Calculated properties

At the DFT (PBEsol) level, orthorhombic YSF (yttrium sulfide fluoride) [Pnma, No. 62] (-3% equibiaxial strain in (001), other strain components zero) shows a min. optical phonon freq. at Γ (imag. as negative) of 43.85 cm^-1, a mean electronic dielectric constant ε$_{∞}$ of 4.769 and a static refractive index n(0) averaged over directions of 2.184.
At the DFT (PBEsol) level, orthorhombic TaCoCuAl [Pmm2, No. 25] shows a min. optical phonon freq. at Γ (imag. as negative) of 88.59 cm^-1.